Simulation summary

IrCo₂Ni (I-4m2), neutral cobalt monovacancy (VCo) (site 1 of 2), 32-atom simulation cell, with respect to the elemental phases
functional: DFT (r2SCAN)
formation energy E_f: 1.9 eV

Ir₂Cu₃Al₃ (P3m1), neutral iridium monovacancy (VIr) (next to 6 Al and 5 Cu), 32-atom simulation cell, with respect to the elemental phases
functional: DFT-PBEsol
formation energy E_f: 1.7 eV

Ni₂AuGa (P4/mmm), neutral gold antisite on the nickel site (AuNi), 32-atom simulation cell, with respect to the elemental phases
functional: MS1
remark: doubtful: it includes the strain energy of another functional's geometry
formation energy E_f: 0.3 eV

TaZnAl₂ (P4/mmm), neutral tantalum antisite on the aluminum site (TaAl), 32-atom simulation cell, with respect to the elemental phases
functional: hybrid DFT (HSE06)
remark: doubtful: it includes the strain energy of another functional's geometry
formation energy E_f: 0.3 eV

ZnIn2GeO6 (C2/m), neutral Ge-on-In antisite, 40-atom cell, from the pure elements
functional: DFT (LDA)
remark: doubtful: it includes the strain energy of another functional's geometry
formation energy E_f: 1.1 eV

CoPtNi₃Al₃ (Pm), neutral aluminum antisite on the nickel site (AlNi) (site 2 of 3), 24-atom simulation cell, with respect to the elemental phases
functional: DFT (r2SCAN)
formation energy E_f: 0.1 eV

Mg₂SnSiN₄ (P222₁), neutral tin monovacancy (VSn), 32-atom simulation cell, with respect to the elemental phases
functional: TM
remark: doubtful: it includes the strain energy of another functional's geometry
formation energy E_f: 7.3 eV

InGa₂Al₄P₇ (Imm2), neutral gallium monovacancy (VGa) (site 1 of 2), 28-atom simulation cell, with respect to the elemental phases
functional: hybrid DFT (HSE06)
remark: doubtful: it includes the strain energy of another functional's geometry
formation energy E_f: 3.7 eV

CaPd₃Au (Imma), neutral interstitial gold (Auᵢ), 30-atom simulation cell, with respect to the elemental phases
functional: MACE-MPA-0 (machine-learned potential)
remark: doubtful: the cell, or its vacuum, may be too small for this result
formation energy E_f: 0.3 eV

Ca₂Pd₃NiAs₄ (P-4m2), neutral nickel antisite on the arsenic site (NiAs) (site 2 of 3), 30-atom simulation cell, with respect to the elemental phases
functional: DFT (r2SCAN)
formation energy E_f: 0.7 eV

Ba₂Ir₃O₈ (C2/m), neutral barium monovacancy (VBa), 26-atom simulation cell, with respect to the elemental phases
functional: DFT (r2SCAN)
remark: doubtful
formation energy E_f: 6.3 eV

Pd₉CuBi₂ (P4/mmm), neutral helium interstitial (Heᵢ), 24-atom simulation cell, with respect to the elemental phases
functional: N12
remark: doubtful: it includes the strain energy of another functional's geometry
formation energy E_f: 3.1 eV

Y₃Sc₂GaN₆ (Cm), neutral scandium antisite on the yttrium site (ScY) (site 2 of 3), 36-atom simulation cell, with respect to the elemental phases
functional: MACE-MPA-0+D3(BJ) (machine-learned potential)
formation energy E_f: -0.3 eV

Co₂Ge (P4/nmm), neutral cobalt antisite on the germanium site (CoGe), 24-atom cell, Co-rich growth conditions
functional: hybrid DFT (HSE06)
remark: doubtful: it includes the strain energy of another functional's geometry
formation energy E_f: 1.5 eV

Ba₂Rh₃IrSn₄ (P-4m2), neutral rhodium monovacancy (VRh) (4-fold site), 30-atom simulation cell, with respect to the elemental phases
functional: DFT (r2SCAN)
formation energy E_f: 0.9 eV

SnGe₆Si (Cm), neutral silicon monovacancy (VSi) (next to 4 Ge), 48-atom simulation cell, with respect to the elemental phases
functional: DFT (LDA)
remark: doubtful: it includes the strain energy of another functional's geometry
formation energy E_f: 2.5 eV

RbBrCl₂ (P6₃/mmc), neutral krypton interstitial (Krᵢ), 32-atom simulation cell, with respect to the elemental phases
functional: DFT-PBEsol
formation energy E_f: 0.1 eV

NbRhP (Pnma), neutral oxygen interstitial (Oᵢ), 24-atom simulation cell, with respect to the elemental phases
functional: MACE-MPA-0 (machine-learned potential)
formation energy E_f: 0.0 eV

Ti₅InGa₂ (I4/mcm), neutral gallium monovacancy (VGa), 32-atom simulation cell, with respect to the elemental phases
functional: DFT-PBEsol
formation energy E_f: 2.5 eV

La₅B₂N₄O₂ (P-1), neutral oxygen monovacancy (VO), 26-atom simulation cell, with respect to the elemental phases
functional: DFT-PBEsol
remark: doubtful: it relaxed to a cell whose proportions differ from the given one's by over 8%
formation energy E_f: 6.3 eV

Ca₃Pd₂Au (Cmmm), neutral carbon interstitial (Cᵢ), 24-atom simulation cell, with respect to the elemental phases
functional: PET-OMat-S (machine-learned potential)
formation energy E_f: 1.9 eV

KBr₃ (R-3m), neutral bromine monovacancy (VBr) (4-fold site), 32-atom cell, Br-rich growth conditions
functional: TM
remark: doubtful: it includes the strain energy of another functional's geometry
formation energy E_f: 1.4 eV

Ba₂SiS₄ (P2₁/m), neutral lithium interstitial (Liᵢ), 28-atom simulation cell, with respect to the elemental phases
functional: WC
remark: doubtful: it includes the strain energy of another functional's geometry
formation energy E_f: 0.5 eV

Hf5Zr3N2 (C2/c), neutral O interstitial, 40-atom cell, from the pure elements
functional: DFT-PBEsol
formation energy E_f: -5.4 eV